Calculated properties

Compound  Symmetry  System  Method  WF [eV]  measured
Nb14S5  Pnma  (100) surface  r²SCAN+rVV10  4.33  -
V-phase Sc$_{2}$AlSi$_{2}$(1 0 0)  -  -  r2SCAN  4.26  -
Th$_{5}$Pd$_{2}$(1 1 $\bar{1}$)  C2/c  -  LDA  3.61  -
Ac  Fm-3m  (110) surface  r2SCAN  2.88  -
Cu$_{2}$CoO$_{4}$(1 0 0)  Fd$\bar{3}$m  -  r²SCAN+U+rVV10  6.05  -
fluorite-type CoSi$_{2}$(1 1 0)  -  no spin  r2SCAN  5.00  CoSi2 (Fm-3m): work function 4.62 eV (polycrystal)
RbPd$_{4}$S$_{2}$(1 1 1)  P4$_{2}$/mnm  -  r2SCAN  3.60  -
Nd$_{3}$TiSb$_{5}$(21$\bar{3}$0)  P6$_{3}$/mcm  -  r2SCAN  3.56  -
ScAl$_{7}$Ti$_{8}$N$_{16}$(3 0 1)  P$\bar{1}$  -  r2SCAN  2.62  -
ordered Ta$_{2.5}$Nb$_{0.5}$C$_{2}$(0 0 1)  C2/m  -  PBEsol  3.59  -
Ti$_{2}$Ga$_{3}$(3 1 0)  P4/m  -  r2SCAN  4.19  -
CoPt$_{3}$Si$_{8}$(1 1 1)  Pm$\bar{3}$m  no spin  LDA  4.75  -